DFT results

At the DFT-r2SCAN level, a random substitutional alloy of MgGe0.875Si0.125P2 in I-42d, #122 shows a mean first-shell distance R for Si–P pairs of 2.26 Å and a mean first-shell distance R for Ge–P pairs of 2.33 Å. At the DFT-r2SCAN level, the (0001) surface of Mg3Rh4Sb in R-3m (ending in half a plane of Rh over Sb) shows a work function Φ of 4.7 eV. According to DFT-r2SCAN, MgZrNi2Bi2(001) in I-42d, #122 (outermost layer MgZrBi2, subsurface 2 Ni) has a work function Φ of 3.6 eV. At the DFT-r2SCAN level, YRh3O6(110) in Cmmm, #65 (outermost layer 0.5 O (out of 2 O), subsurface O, 2 Rh, O, 2 O and YRh) shows a work function Φ of 5.0 eV. At the r²SCAN with HSE06 band edges level, In on Cd's site in stannite Cu2CdGeSe4 in I-42m (in the growth that favours it most) shows a midgap formation energy of 0.24 eV. At the DFT-r2SCAN level, the (101) surface of Rb2In3 in I4/mmm (ending in Rb over In) shows a perpendicular relaxation of the outermost rubidium atoms away from the slab's central plane of 0.51 Å. According to r²SCAN+rVV10, GeSe in R-3m, #166 has a layer thickness between outermost atomic planes of 1.43 Å, a strain ε of the layer when freed from the bulk of -4.0 %, an interlayer spacing in the crystal of 3.88 Å and a minimum interlayer atom–atom distance of 2.90 Å. According to DFT-r2SCAN, the (111) surface of L12 Cu3Au in Pm-3m (ending in Cu3Au over Cu3Au) has a perpendicular relaxation of the outermost gold atoms away from the slab's central plane of 0.04 Å and a perpendicular relaxation of the outermost copper atoms away from the slab's central plane of -0.06 Å. At the DFT-r2SCAN level, Zr2Ga3(100) in Fdd2, #43 (outermost layer ZrGa, subsurface Ga) shows a directionally averaged tensile surface stress of 1.6 N/m. At the r²SCAN with HSE06 band edges level, a chlorine-for-oxygen substitution in ferroelectric LiNbO3 (remark: further charges may be stable) shows a number of singly occupied orbitals in the +1 charge state of 0.00 and a number of singly occupied orbitals in the 0 charge state of 1. At the r²SCAN with HSE06 band edges level, an indium antisite on the scandium site in Y2ScInS6 in R3, #146 (at the defect's most favorable μ limit) (remark: further charges may be stable) shows a midgap formation energy of 0.04 eV. At the DFT-r2SCAN level, Sr3CaIr2O9(100) in P2_1/c, #14 (outermost layer half a layer of Ca, subsurface O and Sr) shows a perpendicular relaxation of the outermost calcium atoms away from the slab's central plane of -0.17 Å.